Simulation summary

Sc3Se2S (space group Immm) (+2% uniaxial strain along [001], other dimensions held) was studied in HSE06, where its theoretical bandgap energy equals 0.00 eV.
trigonal Na2ThSb2 (sodium thorium antimonide) (space group P-3m1, no. 164) was studied in mTASK (remark: doubtful), where its direction-averaged hole mass mh (harmonic mean) equals 0.474 m₀.
Within SOGGA, hexagonal TaZr2 intermetallic (space group P6/mmm, no. 191) is found to have a bulk modulus B of 132 GPa.
tetragonal HfZn3 intermetallic (space group P4/mmm, no. 123) was studied in HSE06, where its lowest optical phonon frequency at Γ (imaginary shown as negative) equals 102.9 cm⁻¹.
Within SevenNet-0 (machine-learned potential), tetragonal WRu2Pt intermetallic (space group P4/mmm, no. 123) (remark: without LO-TO splitting) is found to have a highest-frequency Γ mode without LO–TO splitting of 132 cm⁻¹.
tetragonal BaMgAg intermetallic (space group P4/nmm, no. 129) was studied in r²SCAN, where its V/N equals 31.9 Å³/atom.
tetragonal ErFe2Si2 (erbium iron silicide) (space group I4/mmm, no. 139) (-1% biaxial strain parallel to (001)) was studied in PBEsol, where its spin polarisation of the electronic states near the Fermi level equals -77.08 %, its largest local magnetic moment (spin contribution) equals 2.633 μ_B and its mean in-plane normal stress in the tension-positive convention equals -1.740 GPa.
Nb2IrRh (space group P4/mmm) was studied in PBEsol, where its Debye temperature from elastic constants equals 373.9 K.
rhombohedral ordered Sn1.5Ge1.5Pb (space group R3m, no. 160) was studied in PBEsol, where its V/N equals 31.7 Å³/atom.
monoclinic Fr2KIBr2 (space group C2/m, no. 12) was studied in HSE06, where its theoretical bandgap energy equals 4.65 eV.
monoclinic Ca2In4S5O3 (space group Cm, no. 8) was studied in r²SCAN, where its average electron effective mass equals 0.29 m₀.
Within MACE-MPA-0+D3(BJ) (machine-learned potential), monoclinic YScAl2N4 (yttrium scandium aluminum nitride) (space group C2/m, no. 12) is found to have a V/N of 10.5 Å³/atom.
tetragonal RbAgZnO2 (rubidium silver zinc oxide) (space group I4mm, no. 107) was studied in PBEsol, where its formation enthalpy equals -0.74 eV per atom.
orthorhombic In2Al2N3As (space group Cmm2, no. 35) (under 3 GPa pressure) was studied in LDA, where its V/N equals 14.7 Å³/atom.
monoclinic Cd6Te4SSe (space group Cm, no. 8) was studied in SevenNet-0 (machine-learned potential), where its VRH shear modulus G equals 10.29 GPa, its E_VRH equals 28.27 GPa, its highest phonon frequency at q = 0 for the cell used in the calculation equals 219.9 cm⁻¹, its energy of mixing ΔE_mix (reference states: Cd6S5Se and Cd6Te5Se, both in space group P31m) equals 3.413 meV atom⁻¹, its ν (Hill average) equals 0.373 and its longitudinal wave velocity of the polycrystalline aggregate equals 3.078 km/s.
monoclinic Hf2ZrS5Se (space group Cm, no. 8) was studied in rVV10, where its V/N equals 23.4 Å³/atom.